{"compound": "V6N", "space_group": "P-31m, #162", "system": "using the Ti6N cell parameters", "method": "SCAN", "near-Fermi-level density of states (DOS, window half-width ≈ 0.2 eV) [states/eV per atom]": 1.550}